- amorphous InGaZnO4 of low density (5.53 g/cm³), O atom (bonded to 1 In, 1 Ga and 2 Zn; 3.59 Å from the defect) at an O vacancy holding one H (charge +1; as H on metal; the missing O was bonded to 2 In and 1 Ga; nearest metals In at 2.1 Å, In at 2.2 Å, Ga at 2.9 Å, Zn at 3.8 Å and Zn at 4.1 Å): r2SCAN (remark: such values missed their lab check; a learned potential made the glass) quadrupole coupling C_Q of ¹⁷O -2.94 MHz, field-gradient asymmetry η 0.78
- ruthenium (P6<sub>3</sub>/mmc), Cl bound to a monovacancy, vacancies in equilibrium, under 1 bar of Cl2, if no compound forms: r2SCAN (remark: not checked against measurements) log10 of the solubility in Cl atoms per host atom (100 °C) -53.6, log10 of the solubility in Cl atoms per host atom (400 °C) -31.5, log10 of the solubility in Cl atoms per host atom (800 °C) -21.2
- densified glassy SiO<sub>2</sub>, one H2O molecule, at one cell's lowest site, centred 2.65 Å from the nearest atom of the undisturbed glass, closest contact H to O 1.98 Å: r²SCAN+rVV10 (remark: not checked against measurements; the glass is a bond-switching model) solution energy (from the free gas, negative if bound) -0.41 eV, zero-point correction to the solution energy 0.11 eV
- freestanding (110)-oriented HfO<sub>2</sub> thin film 8 cation layers thick, cut from the ferroelectric orthorhombic Pca2_1 phase, polar axis c, 2×1 cell, bare: r²SCAN+rVV10 (remark: not checked against measurements) mean bond length of O bound to 2 cations (at the surface) 2.00 Å, mean Bader charge of O bound to 2 cations (at the surface) -1.26 e, mean bond length of O bound to 3 cations (at the surface) 2.10 Å, mean Bader charge of O bound to 3 cations (at the surface) -1.31 e